Computed values

the aqueous cleavage of the Al-N bond of AlF2(H2O)-NHAl(OH)2(H2O) (a cluster model of AlN) by HF with H3O⁺ (3 further explicit waters, etchant at 1 mol/L, its parts already together, a path on which the metal first binds the new group) was studied in ωB97M-V/SMD//B3LYP-D4 (remark: this method missed its lab check; includes the metal's uptake of water; the metal may hold too few waters; forms with a further bridge, which can be much lower, were left out), where its reactant-complex free energy at 25 °C, referenced to the free reactants equals -57.3 kJ mol⁻¹, its ΔG at 25 °C from the separated reactants to the first transition state (Al–F bond formation with hydrogen transfer) equals -51.1 kJ mol⁻¹, its relative Gibbs energy ΔG of the intermediate (bond uncleaved, incoming non-water group bound to the metal, 25 °C, separated reactants as zero) equals -86.0 kJ mol⁻¹, its ΔG‡(TS2) with respect to the separated reactants for Al–N bond scission at 25 °C equals -37.1 kJ mol⁻¹ and its relative Gibbs energy of the post-reaction complex (25 °C, separated reactants as zero) equals -142.8 kJ mol⁻¹.
the aqueous cleavage of the Si-N bond of SiF3-N(CH3)2 (a cluster model of SiCN) by HF with H3O⁺ (3 further explicit waters, etchant at 1 mol/L, its parts already together, associative path) was studied in ωB97M-V/C-PCM//B3LYP-D4 (remark: this method missed its lab check), where its reactant-complex free energy at 25 °C, referenced to the free reactants equals 32.8 kJ mol⁻¹, its ΔG_TS1 vs. isolated reactants (Si–F bond making plus 2 H transfers, T = 25 °C) equals 33.7 kJ mol⁻¹, its G_rel of the 1st intermediate (adduct, T = 25 °C, referenced to separated reactants) equals -64.1 kJ mol⁻¹, its G(TS2) − ΣG(isolated reactants) for the Si–O bond-forming step at 25 °C equals -47.3 kJ mol⁻¹, its relative Gibbs energy of the adduct INT2 (25 °C, separated reactants as zero) equals -63.5 kJ mol⁻¹ and its free energy of the third transition state (Si-N bond breaking with hydrogen transfer) with respect to the isolated reactants at 25 °C equals 12.9 kJ mol⁻¹.